Within r²SCAN+rVV10, Cd2OSe (Fdd2, orthorhombic) (on the lattice of Mn2OSe) is found to have a theoretical VBM–CBM gap of 0.64 eV.

CsPdH3 (P63/mmc) was studied in PBEsol, where its bulk modulus equals 25 GPa.

Within vdW-DF3-opt1, Be3ZnSe4 (P-43m, cubic) (at 5 GPa) is found to have a theoretical VBM–CBM gap of 2.56 eV.

Within r²SCAN, Ca2Ge (Fm-3m, cubic) (+1.5% biaxial strain in the (001) plane) is found to have a theoretical direct band gap of 0.799 eV.